amorphous In-Ga-O with In:Ga = 1:1, Ga atom (neighbours O at 1.84, 1.86, 1.88 and 1.91 Å; nearest metal Ga at 3.17 Å; 4.32 Å from the defect) at an O vacancy (charge +1; the missing O was bonded to 2 In and 1 Ga; nearest metals In at 1.9 Å, In at 2.0 Å, Ga at 2.3 Å, Ga at 3.6 Å and Ga at 3.6 Å) | LAK on r²SCAN geometries (remark: a learned potential made the glass; this form is never the stable one in HSE06) | s-channel spin population in the atom's projector augmented-wave sphere 0.005 electrons | p component of the local spin magnetization in the PAW sphere 0.005 electrons | atomic d spin population ρ$_d$ within the PAW radius 0.001 electrons
gaseous PhCHO, name: benzaldehyde | binary-encounter-Bethe (BEB) theory on Hartree-Fock orbitals with an ωB97M-V threshold (remark: not checked against measurements) | total ionisation cross section σ$_{ion}$ for 70 eV electrons 14.9 Å² | total ionisation cross section σ$_{ion}$ for 100 eV electrons 14.7 Å² | total ionisation cross section σ$_{ion}$ for 200 eV electrons 11.9 Å² | total ionisation cross section σ$_{ion}$ for 500 eV electrons 7.12 Å² | total ionisation cross section σ$_{ion}$ for 1000 eV electrons 4.35 Å²
InGaZnO4 (space group P2/m), Al on Ga's site next to interstitial F, with its cations ordered, in its lowest form at each charge | DD-r²SCAN (remark: the supercell may bias an open shell's anisotropy; not checked against measurements) | biaxial strain coefficient of the formation energy, (001) plane, tensile strain positive, charge state q = 0 -207 meV/% | dE_f/dε (uniaxial stress ∥ [100], tensile ε > 0, q = 0) -53 meV/%
the reaction RuCl4* + H* → RuCl3* + HCl* on Ru/Si-terminated CsCl-type RuSi(110) | optB88-vdW//rev-vdW-DF2 (remark: this method puts whole depositions too far uphill) | reaction energy with each species adsorbed separately 0.74 eV